PET-OMAD, anharmonic (SCPH), on a structure that the potential relaxed and DFT didn't run on CrB-type ZrAl [Cmcm], temperature: 1200 finished: lowest static frequency in the superlattice at 1200 K by SCPH in a learned potential = 45 cm⁻¹, static frequency of the softest mode that doubles the cell at 1200 K by SCPH in a learned potential = 45 cm⁻¹, static frequency of the lowest optical mode at Γ at 1200 K by SCPH in a learned potential = 122 cm⁻¹, anharmonicity σ, with zero-point motion, at 1200 K by SCPH in a learned potential = 0.32, volume at 1200 K by SCPH in a learned potential = 19.86 Å³ per atom, vibrational free energy at 1200 K by SCPH in a learned potential = -462.1 meV per atom